First-principles data

Within PET-OMAD-S (machine-learned potential), K4LiCuAsP [Cm] is found to have a lowest Γ-point phonon frequency excluding acoustic modes (imaginary reported as negative) of 76.37 cm^-1.

EuSrTi$_2$O$_6$ (europium strontium titanium oxide) [I$\bar{4}$2m] (+1.5% biaxial strain in the (001) plane) was studied in DFT-PBEsol, where its strain perpendicular to the (001) plane equals -1.001 %.

Within DFT-HSE06, the Nb-Ir-Cu-Al compound NbIr$_2$Cu$_3$Al$_2$ [P3m1] is found to have a theoretical band gap of 0.00 eV.

Within DFT-PBEsol, ZrMnO$_4$ (zirconium manganese oxide) [P2$_1$/c] (at 1.5 GPa) is found to have an atomic volume of 10.7 Å^3/atom.

the Co-Ni compound Co$_3$Ni$_4$ [I4/mmm] (at 2 GPa) was studied in DFT-PBEsol, where its theoretical band gap equals 0.00 eV.

Within PET-OMat-S (machine-learned potential), the Cr-Ir compound Cr$_8$Ir [I4/mmm] (remark: without LO-TO splitting) is found to have a highest optical phonon frequency at Γ of 352 cm^-1.

the Fe-Ni compound Fe$_7$Ni [Pmmm] was studied in EAM (force field), where its G$_H$ equals 77.07 GPa, its Young's modulus (Voigt–Reuss–Hill average) equals 203.9 GPa, its VRH Poisson's ratio equals 0.323, its aggregate compressional wave velocity V$_P$ equals 6.012 km s⁻¹, its isotropic aggregate V$_S$ equals 3.076 km s⁻¹ and its elastic-constant Debye temperature T$_D$ equals 455.1 K.

Sr$_3$TiFe$_2$O$_9$ (strontium titanium iron oxide) [P4/mmm] (+0.8% uniaxial strain along [110]) was studied in TASK, where its mean density of states in a window of roughly ±0.4 eV centred on E$_F$ equals 0.122 states/eV per atom, its spin polarization near E$_F$ equals 38.49 % and its maximum spin magnetic moment on a single atom equals 3.622 μ_B.

CuPtAl12 [R-3] was studied in optB86b-vdW, where its mean density of states in a window of roughly ±0.4 eV centred on E$_F$ equals 0.370 states/eV per atom.

Within DFT-PBEsol, Pb$_2$MgZnS$_4$ (lead magnesium zinc sulfide) [Pmm2] (remark: without LO-TO splitting) is found to have a highest optical phonon frequency at Γ of 278 cm^-1.

Fe8Co4SiGe3 [P-43m] was studied in r2SCAN-L, where its mean density of states in a window of roughly ±0.4 eV centred on E$_F$ equals 0.583 states/eV per atom, its spin polarization near E$_F$ equals 2.14 % and its maximum spin magnetic moment on a single atom equals 2.723 μ_B.

NbPt$_2$SSe$_5$ [Cm] was studied in r2SCAN+D3(BJ), where its atomic volume equals 21.5 Å^3/atom.

Within DFT-r2SCAN, Co$_3$Ni$_5$Ge$_4$ (cobalt nickel germanide) [P3m1] (remark: doubtful: a missing or small moment may come from starting with too little spin, or none) is found to have a mean density of states in a window of roughly ±0.4 eV centred on E$_F$ of 0.729 states/eV per atom.

BaAs2O6 [C2/c] was studied in r2SCAN0, where its theoretical band gap equals 5.98 eV.

PbHg$_4$Se$_5$ (lead mercury selenide) [I$\bar{4}$m2] was studied in DFT-PBEsol, where its atomic volume equals 30.8 Å^3/atom.

Within DFT-r2SCAN, Na$_2$FeC$_5$N$_6$H$_4$O$_3$ [Pnnm] (-2% biaxial strain in the (001) plane) (remark: doubtful) is found to have an orientationally averaged effective hole mass (harmonic average) of 5.658 mₑ.

Within DFT-PBEsol, BaCuSO [Pmmm] (-1.5% uniaxial strain along [001]) is found to have a mean density of states in a window of roughly ±0.2 eV centred on E$_F$ of 0.385 states/eV per atom and an average Fermi velocity of 4.561 10⁵ m/s.

Within DFT-r2SCAN, ZrCu4Cd [F-43m] is found to have a B$_0$ of 142 GPa.

Within BLYP, rhombohedral indium sesquioxide (-4.5% uniaxial strain along [1-100]) (remark: doubtful) is found to have an orientationally averaged effective hole mass (harmonic average) of 1.479 mₑ.

the Mg-Cr-Pd compound MgCr$_2$Pd$_9$ [I4/mmm] was studied in WC (remark: not the ground state), where its magnetic moment equals 0.44 μ_B/atom.

ZnNbVO$_6$ (zinc niobium vanadium oxide) [Cm] (+2% uniaxial strain along [100]) was studied in DFT (LDA), where its orientationally averaged effective hole mass (harmonic average) equals 2.021 mₑ.

Within DFT-HSE06, the Hf-Co-Cu-Au compound Hf$_6$Co$_4$Cu$_5$Au [Amm2] (-0.8% uniaxial strain along [001]) is found to have an atomic volume of 15.7 Å^3/atom.

Within TASK, BaGe$_3$O$_4$ [P$\bar{6}$2c] is found to have an orientationally averaged effective hole mass (harmonic average) of 0.868 mₑ.

cerium gallate [Pm$\bar{3}$m] was studied in DFT-PBEsol, where its E$_{form}$ equals -2.58 eV per atom.

La$_4$GeSi$_3$ [Pmm2] (+0.75% biaxial strain in the (001) plane) was studied in DFT-HSE06, where its theoretical band gap equals 0.00 eV.

Within DFT-r2SCAN, Cu$_2$ZnSi$_2$ (copper zinc silicide) [C2/m] (+2% biaxial strain in the (001) plane) is found to have a longest Cu bond length in the first coordination shell of 2.715 angstrom and a strain perpendicular to the (001) plane of -1.683 %.

Within PBE0, Li$_2$KAsI$_6$ [R$\bar{3}$] is found to have an atomic volume of 38.9 Å^3/atom.

CuAlSiTe$_4$ [I$\bar{4}$] was studied in DFT-PBEsol (remark: doubtful), where its static relative permittivity equals 12.5.

In2SeS [P-3m1] was studied in rSCAN, where its theoretical band gap equals 1.01 eV.

cadmium nitride [P$\bar{3}$m1] was studied in DFT-PBEsol, where its mean density of states in a window of roughly ±0.2 eV centred on E$_F$ equals 0.099 states/eV per atom.

Within DFT-HSE06, Tl$_4$SSe [C2/m] is found to have a theoretical band gap of 0.00 eV.

Within HSE03, Cu2B2S3Se [P1] (C2 order with 50% unlike pairs) is found to have a theoretical band gap of 2.36 eV.